Relaxed structures from a DFT study of these cases:
- WCl5 adsorbed on TiN(111), with a full layer of O in the places of the next N, and H on one O in three
- the reaction O-H* + WCl5 → O-WCl4* + HCl on TiN(111), with a full layer of O in the places of the next N, and H on one O in three

They can include metastable forms and reference structures, such as a clean host or a free molecule. Learned potentials proposed many of the starting structures, and made any amorphous part.

A slab (Cl4H3N36O24Ti48W, net moment 1.1 μB), relaxed in r2SCAN+rVV10 with the first 48 atoms held:
116
Lattice="10.3475 0 0 -5.1737 8.9612 0 0 0 30" pbc="T T F"
O 1.725 0 6
O 6.898 0 6
O -0.862 1.494 6
O 4.311 1.494 6
O 1.725 2.987 6
O 6.898 2.987 6
O -0.862 4.481 6
O 4.311 4.481 6
O -3.449 5.974 6
O 1.725 5.974 6
O -0.862 7.468 6
O 4.312 7.468 6
Ti 3.449 0 6.95
Ti 8.623 0 6.95
Ti 0.862 1.494 6.95
Ti 6.036 1.494 6.95
Ti -1.725 2.987 6.95
Ti 3.449 2.987 6.95
Ti 0.862 4.481 6.95
Ti 6.036 4.481 6.95
Ti -1.725 5.974 6.95
Ti 3.449 5.974 6.95
Ti -4.311 7.468 6.95
Ti 0.862 7.468 6.95
N 0 0 8.169
N 5.174 0 8.169
N 2.587 1.494 8.169
N 7.761 1.494 8.169
N 0 2.987 8.169
N 5.174 2.987 8.169
N -2.587 4.481 8.169
N 2.587 4.481 8.169
N 0 5.974 8.169
N 5.174 5.974 8.169
N -2.587 7.468 8.169
N 2.587 7.468 8.169
Ti 1.725 0 9.389
Ti 6.898 0 9.389
Ti -0.862 1.494 9.389
Ti 4.311 1.494 9.389
Ti 1.725 2.987 9.389
Ti 6.898 2.987 9.389
Ti -0.862 4.481 9.389
Ti 4.311 4.481 9.389
Ti -3.449 5.974 9.389
Ti 1.725 5.974 9.389
Ti -0.862 7.468 9.389
Ti 4.312 7.468 9.389
N 0.859 1.493 10.61
N 6.033 1.502 10.61
N 3.456 2.99 10.609
N 8.621 2.985 10.62
N 0.861 4.473 10.61
N 6.035 4.482 10.615
N -1.729 5.973 10.61
N 3.452 5.982 10.618
N -4.311 7.468 10.613
N 0.866 7.466 10.61
N -1.726 8.955 10.606
N 3.447 8.958 10.614
Ti 5.184 0.008 11.807
Ti 10.341 0.001 11.841
Ti 2.592 1.491 11.822
Ti -0.002 2.978 11.833
Ti 5.179 2.996 11.848
Ti -2.584 4.493 11.842
Ti 2.59 4.482 11.826
Ti 0.005 5.963 11.817
Ti -2.592 7.461 11.84
Ti 2.565 7.475 11.85
Ti 7.746 1.481 11.85
Ti 5.182 5.977 11.856
N 4.322 1.508 13.042
N -0.868 7.457 13.027
N -3.47 8.949 13.04
N -0.864 1.505 13.073
N 1.705 2.992 13.058
N 6.875 2.978 13.081
N -0.863 4.474 13.07
N 4.321 4.474 13.076
N -3.443 5.985 13.084
N 1.741 5.976 13.056
N 4.322 7.469 13.089
N 1.73 8.95 13.067
Ti 3.421 0.051 14.175
Ti 3.376 2.998 14.242
Ti 0.811 7.457 14.192
Ti 8.669 0.052 14.276
Ti 0.901 1.433 14.251
Ti 6.052 1.418 14.26
Ti 8.541 2.968 14.259
Ti 6.072 4.543 14.286
Ti 0.883 4.565 14.26
Ti -1.723 5.936 14.286
Ti 3.494 5.916 14.274
Ti -4.31 7.466 14.323
O 2.593 1.501 15.217
O 2.577 4.477 15.244
O 0.005 5.974 15.232
O 0.002 0.013 15.251
O 7.743 1.477 15.257
O -2.577 4.47 15.251
O 5.178 5.98 15.267
O 0.003 2.989 15.383
O 5.16 2.971 15.363
O -2.381 7.544 15.412
O 2.572 7.469 15.363
O -0.133 8.856 15.389
H 5.079 2.769 16.321
H 0.022 2.987 16.349
H 2.357 7.506 16.32
W -1.256 8.236 17.028
Cl 4.5 1.42 17.881
Cl -1.732 6.177 17.933
Cl 0.879 7.686 17.913
Cl -3.302 8.874 17.869
